Simulation summary

CsCNSe(010) (space group Pnma, #62), 15.9 Å film | rSCAN (remark: doubtful: it includes the strain energy of another functional's geometry) | surface energy 0.11 J/m2